At the r2SCAN ΔSCF on r2SCAN+rVV10 geometries level, a C atom (bonded to 2 O and C) of intact adsorbed acetic acid on bare anatase TiO2(101) (coverage 0.86 per nm²) (remark: less sure, as electrons probably drifted into a level that the hole pulls down) shows a C 1s BE (vs. E_vac of the adsorbate-free surface, one-point calibration to experiment) of 294.90 eV.
According to r2SCAN+rVV10, the polar Pca2₁ phase of Hf0.5Zr0.5O2 with 12.5 cat.% Tm and compensating vacancies on 3.12% of O sites (no applied stress, one quasirandom Hf14Zr14Tm4O62 supercell, single-domain homogeneous reversal, Pbcm-mediated, O crossing from one side of the cation planes to the other) has a mean anion displacement relative to the cations of 0.771 Å and an average dynamical charge per anion along the switching path of -2.01 e.
According to r²SCAN, Te-site S at a perfect (undissociated) screw dislocation in cubic zinc telluride (ZnTe) (F-43m) (b = 1/2⟨110⟩, ξ ∥ ⟨110⟩, lowest-energy core among those found, 17.3 Å of line per defect) (remark: this method missed its lab check in Si) has a binding energy to the dislocation (positive = attractive) at a Fermi level 0.12 eV above the VBM of 0.28 eV and a binding energy to the dislocation (positive = attractive) at a Fermi level 1.45 eV above the VBM of 0.28 eV.
According to PW6B95-D3(BJ)//ωB97X-D3(BJ), the gas-phase oxidative addition WCp2 + H2S → WHCp2(SH) (remark: the same calculation in ωB97M-V missed its lab check on activation energies; part of the path wasn't followed, so the barrier may be higher; strong spin-orbit coupling is left out) has a transition-state enthalpy relative to the separated reactants at 298 K for the triplet pathway of 20.9 kJ/mol.